LiScPu₂O₈ (space group #65) / r2SCAN / hole mass (along c) 1.0 m_e
NiMnSe₂ (space group #164) / r2SCAN / hole mass (in the ab plane) 0.73 m_e / hole mass (along c) 0.44 m_e
Tl₂VF₆ (space group #71) / r2SCAN+U / hole mass (along a) 3.4 m_e / hole mass (along c) 32 m_e / hole mass (along b) 38 m_e
Cs₂TlTiCl₆ (space group #2) / r2SCAN+U+rVV10 / hole mass (at 22° from c) 6.9 m_e / hole mass (at 6° from a) 7.6 m_e / hole mass (at 5° from the normal to the ac plane) 22 m_e
RbMnScF₆ (space group #149) / r2SCAN+U / hole mass (in the ab plane) 22 m_e
Ba₅P₂O₂ (space group #69) / r2SCAN+rVV10 / hole mass (along c) 0.80 m_e / hole mass (along b) 1.3 m_e / hole mass (along a) 1.5 m_e
SrBiMnSbO₆ (space group #7) / r2SCAN+U / hole mass (at 12° from [10−1]) 5.3 m_e / hole mass (along b) 6.0 m_e / hole mass (at 24° from [101]) 11 m_e
CsAgBaCl₄ (space group #11) / r2SCAN+rVV10 / hole mass (along b) 0.78 m_e / hole mass (normal to the bc plane) 16 m_e / hole mass (along c) 38 m_e
Na₃NdAc₂Se₆ (space group #12) / r2SCAN+rVV10 / hole mass (at 21° from [10−1]) 0.75 m_e / hole mass (along b) 2.3 m_e / hole mass (at 20° from [101]) 2.4 m_e
Ba₂CaSe₃ (space group #164) / r2SCAN+rVV10 / hole mass (in the ab plane) 0.92 m_e / hole mass (along c) 0.69 m_e
BaCoTe2O8 (space group C2/m) / r2SCAN+U / hole mass (at 8° from the normal to the bc plane) 18 m_e / hole mass (along b) 43 m_e
Ho₂SiO₄S (space group #57) / r2SCAN / hole mass (along b) 0.30 m_e / hole mass (along c) 7.0 m_e
SbF₅ (space group #15) / r2SCAN+rVV10 / hole mass (at 6° from [10−1]) 4.5 m_e
Tm₂O₂(CN₂) (space group #164) / r2SCAN / hole mass (in the ab plane) 2.5 m_e / hole mass (along c) 4.0 m_e
Bi₃AlS₆ (space group #36) / r2SCAN+rVV10 / hole mass (along c) 0.88 m_e / hole mass (along a) 1.6 m_e / hole mass (along b) 4.0 m_e
Cu₂Nb₈O₂₁ (space group #12) / r2SCAN / hole mass (at 4° from a) 4.4 m_e / hole mass (along b) 9.8 m_e / hole mass (at 4° from the normal to the ab plane) 21 m_e